Calculated properties

| compound | space group | system | theory | remark | result |
|---|---|---|---|---|---|
| Sc vacancy on Al/Sc-terminated C15 Al2Sc(110) | - | non-reconstructed surface, lowest-γ termination | GGA-PBEsol | the same calculation in r2SCAN missed its lab check on pure metals' adatoms; this ideal face wouldn't be stable in equilibrium | migration barrier (along [-110]) 1.02 eV; activation energy of diffusion, formation plus migration (along [-110], stoichiometric crystal at 300 °C) 1.57 eV |
| Pd2Al3 | P-3m1 | interstitial Al | r²SCAN | this method missed its lab check on diffusion in compounds | migration barrier (in the basal plane) 1.05 eV; activation energy of diffusion, formation plus migration (in the basal plane, stoichiometric crystal at 300 °C) 1.67 eV; migration barrier (along c) 0.58 eV; activation energy of diffusion, formation plus migration (along c, stoichiometric crystal at 300 °C) 1.20 eV |
| hexagonal TaSi₂ | P6₂22 | interstitial Au (Auᵢ) diffusion | RPBE on r2SCAN geometries | not checked against measurements | migration barrier (along [100]) 1.06 eV; migration barrier (in all three dimensions) 1.07 eV; solution energy at the highest saddle (against bulk Au) 5.61 eV |
| cubic In₂O₃ | - | vacancy-assisted diffusion of substitutional La on In sites, path: the lowest for long-range travel, charge -3 | r²SCAN | not checked against measurements | migration barrier 2.48 eV |
| quartz (SiO₂) | P3₂21 | interstitial H (Hᵢ) diffusion, path: the lowest for long-range travel along one line, charge -1 | HSE | not checked against measurements | migration barrier 0.32 eV |
| diffusion of the Si vacancy along the coincidence interface of Si-terminated NiSi2(111) with Si-terminated 3C-SiC(111) | - | 9:13 lattice match, 13.9° rotation, strains of 2.9% and 2.9% in SiC | r²SCAN | this method missed its lab check; an idealized interface | migration barrier (along [-101]) 1.37 eV; migration barrier (along [1-21]) 1.37 eV; migration barrier in the easiest direction minus the bulk's -0.01 eV; migration barrier in the easiest direction minus the bulk's, plus the segregation energy 0.30 eV |
| NiSi | Pnma | Ag migration by the vacancy mechanism, on Ni's site, paired with a vacancy of Ni, axes b < a < c | optB86b-vdW on r2SCAN geometries | not checked against measurements; an upper bound; activation energies built on it missed their lab check | migration barrier (along [010]) 2.55 eV; upper bound on the migration barrier (in all three dimensions) 2.60 eV; top of the highest hop in which the guest moves (above the lowest guest-vacancy pair) 1.12 eV |
| monoclinic HfZrO₄ | Pc | interstitial Ar (Arᵢ) diffusion, an ordered alloy, path: the lowest for long-range travel along one line, charge 0 | GGA-PBEsol | depends on the cell's size; not checked against measurements | migration barrier 1.44 eV |
| tetragonal Ta₄N₅ | I4/m | interstitial Ag (Agᵢ) diffusion | r²SCAN | not checked against measurements; a lower path may be missing | migration barrier (along [001]) 3.96 eV; upper bound on the migration barrier (in all three dimensions) 4.53 eV; solution energy at the highest saddle (against bulk Ag) 8.41 eV |
| fcc Al | - | vacancy-assisted diffusion of substitutional Sn on Al sites, path: the lowest for long-range travel | GGA-PBEsol | - | migration barrier 0.71 eV |
| cubic BN | F-43m | interstitial O (Oᵢ) diffusion, path: the lowest for long-range travel, charge 0 | r²SCAN | not checked against measurements | migration barrier 2.17 eV; migration volume (positive if pressure raises the barrier) 1.3 Å³; slope of the migration barrier with tensile biaxial strain in the (001) plane (minimum over orientations) -93 meV/%; slope of the migration barrier with tensile biaxial strain in the (001) plane (maximum over orientations) 32 meV/%; slope of the migration barrier with tensile strain under uniaxial stress along [110] (minimum over orientations) -169 meV/%; slope of the migration barrier with tensile strain under uniaxial stress along [110] (maximum over orientations) 201 meV/% |
| face-centered cubic Ir | - | interstitial B (Bᵢ) diffusion, path: the lowest for long-range travel | RPBE | - | migration barrier 2.22 eV |